DFT results

| Formula | Space group | Case | Theory | Remark | ⁹¹Zr anisotropic hyperfine coupling constant b (A∥ = a + 2b) [MHz] |
|---|---|---|---|---|---|
| monoclinic zirconia | #14 | N–La defect pair (NO–LaZr), charge -1, spin 1/2, on the O site with 4 Zr at a mean 2.21 Å, about C1 symmetry, nucleus: Zr with 6 O at 2.06 to 2.26 Å and 1 N at 2.28 Å, 2.28 Å from the atom with the most spin | HSE | this charge is never the stable one; the isotropic part lacks core polarization | 0.76 |
| HfZrO4 (HZO) | #7 | Sb incorporated on the Hf sublattice (SbHf), polar orthorhombic phase, Hf and Zr in alternate (001) planes, charge 0, spin 1/2, about C1 symmetry, nucleus: Zr with 7 O at 2.05 to 2.31 Å, 3.6 Å from the atom with the most spin | PBEsol on HSE06 geometries | this charge is never the stable one; the isotropic part lacks core polarization | -0.34 |